First-principles data

DFT-HSE06 gives Al₂O₃/GaN(0001) interface with a nearby nitrogen vacancy (3.5 Å into the GaN from interface 2 (N-face (000-1) GaN against Al₂O₃), site bonded to 4 Ga) (remark: one site in one model; a metastable level; this method missed its lab check) an ε_vert(+1→0) − E_VBM(GaN) of 3.82 eV, an E(q = 0, geometry of q = +1) − E(q = 0, relaxed geometry) of 0.72 eV, an ε_vert(0→+1) − E_VBM(GaN) of 2.17 eV, an E(q = +1, geometry of q = 0) − E(q = +1, relaxed geometry) of 0.92 eV and an offset ΔQ of the potential energy minima in the configuration coordinate diagram, +1/0 of 3.6 amu^½ Å. DFT-HSE06 predicts that an N dangling bond (backed by three Ga) near the interface of Si3N4 on the polar faces of GaN (1.0 Å into the GaN from interface 2, the N face, (000-1), of GaN against Si3N4) (remark: one site in one model; a metastable level; the defect moves or rebonds away from this site; a nearby site is lower; a lower state of another sort isn't counted; this method failed its lab check on Si and SiC; includes rebonding) has an ε_vert(0→-1) − E_VBM(GaN) of 1.96 eV, an ε_vert(-1→0) − E_VBM(GaN) of 0.57 eV and an offset ΔQ of the potential energy minima in the configuration coordinate diagram, 0/-1 of 5.1 amu^½ Å. DFT-HSE06 predicts that an O vacancy near the SiO₂/polar-GaN interfaces (Ga-face (0001) GaN/a-SiO₂ interface 1, site 4.4 Å into the SiO₂, bonded to 2 Si) (remark: one site in one model; one charge is only metastable; the defect moves or rebonds away from this site; a nearby site is lower; a lower state of another sort isn't counted; not converged with the cell's size; this method missed its lab check; includes rebonding) has an ε_vert(+1→+2) − E_VBM(GaN) of 0.72 eV and an offset ΔQ of the potential energy minima in the configuration coordinate diagram, +2/+1 of 17.9 amu^½ Å.